| crystal | system | functional | remark | apparent barrier (transition state vs. separated reactants) [eV] | ETS − EIS, with the adsorbed state as initial state (IS) [eV] | inhibitor-induced shift in transition-state energy (inhibited minus uninhibited surface, each at its best site) [eV] |
|---|---|---|---|---|---|---|
| a-Si₃N₄ surface bearing 4.3 NH₂ groups and 4.3 NH groups per nm² | reaction Ru(dmbd)(CO)3 → RuC9H10O3(NH2)* (in which the surface's Si-N bond parts, with what it took from the surface in brackets; Ru(dmbd)(CO)3 = tricarbonyl(2,3-dimethylbutadiene)ruthenium) at a full inhibitor layer of acetic acid (bound by AcOH + NH2* → C2H3O2* + NH3; 4.3 per nm²), less one molecule per cell,, 1.16 nm² cell | rev-vdW-DF2//r2SCAN+rVV10 | not checked against measurements; an unconfirmed saddle; its edge-sharing tetrahedra may be unusually reactive; one patch of a glass that a learned potential made; the slab has a lower form | 1.02 | 1.71 | 0.02 |